First-principles data

MgMnSe2 [P4/mmm], at 5 GPa
functional: HSE06 hybrid DFT
remark: not the ground state
magnetic moment per atom: 1.25 Bohr magnetons per atom

PtLi₇ [Fm-3m], +1% isotropic strain within the (001) plane
functional: r2SCAN meta-GGA
calculated electronic band gap: 0.00 eV

BaFe2Ga5 [Immm]
functional: DFT (PBEsol)
average volume per atom: 18.2 Å3/atom

Ti₁₀Mn₈FeMo [I4/mmm]
functional: DFT (PBEsol)
min. optical phonon freq. at Γ (imag. as negative): 55.97 1/cm

C6FI2N3O6 [C2]
functional: PET-OMat-S+D3(BJ) (machine-learned potential)
average volume per atom: 15.5 Å3/atom

U₂Co₂Ga [P4/mbm]
functional: PBEsol+SOC
remark: doubtful
average DOS within approximately ±0.2 eV of the Fermi level: 1.861 states/eV per atom

As₂S₂Se [R3m]
functional: rev-vdW-DF2
VRH shear modulus G: 27.91 GPa
E_Hill: 68.72 GPa
elastic constant C11: 121.9 GPa
elastic constant C12: 31.79 GPa
elastic constant C13: 21.30 GPa

K₂IrBr₆ [Fm-3m]
functional: DFT-LDA
calculated electronic band gap: 0.00 eV

Cu2Al5 [R-3m], +1.6% biaxial strain in the (0001) plane
functional: r2SCAN meta-GGA
lattice parameter a: 2.822 Å
lattice parameter c: 44.96 Å
crystal density: 4.210 g/cm^3
average nearest-neighbor distance: 2.651 Å
shortest Cu–X distance (X in the first shell): 2.579 Å
maximum first-shell bond length around copper: 2.822 Å

Ti6Ge2Pt [P-62m]
functional: r2SCAN meta-GGA
crystal density: 7.051 g/cm^3
average nearest-neighbor distance: 2.631 Å
lattice parameter a: 7.190 Å
lattice parameter c: 3.301 Å
⟨dNN⟩ (Pt site, 9-fold coordination): 2.666 Å

Sr₃Ru₂O₇ [I4/mmm], +2% isotropic strain within the (110) plane
functional: r²SCAN+D3(BJ)
magnetic moment per atom: 0.34 Bohr magnetons per atom

LiMgPdSn-type CrFeCoGe
functional: HISS
remark: doubtful
average volume per atom: 13.5 Å3/atom

C₂H₁₂Ga₂N₂ [P2₁/c], +1.5% shear, axes [001] and [010]
functional: HSE06+D3
calculated electronic band gap: 6.06 eV

VAu2 [Cmcm], +3.6% biaxial strain in the (010) plane, other dimensions held
functional: r2SCAN meta-GGA
remark: doubtful: the result may have an error that comes from the set-up or the analysis
highest spin magnetic moment among all atomic sites: 2.420 μB

FeB [P-6m2], +1.5% [1-100] uniaxial strain, lateral dimensions fixed
functional: r2SCAN meta-GGA
calculated electronic band gap: 0.00 eV
measured: unstrained FeB (Pnma): band gap = 0 eV (a metal, no gap)

MgHfTiAg [P4mm]
functional: optB88-vdW
remark: doubtful: it includes the strain energy of another functional's geometry
ΔEf: -0.08 eV/atom